First-principles data

Crystal, Symmetry, Case, Theory, Remark, Binding energy (positive if they attract) [eV]
ruthenium, P63/mmc, "Ta-O pair (Ta on Ru's site and interstitial O), pair at 1.91 Å in a cell of 96 lattice sites, no bridging host atoms, 3 Ru in the first shell of O", PBEsol on rescaled r2SCAN geometries, not checked against measurements, 0.358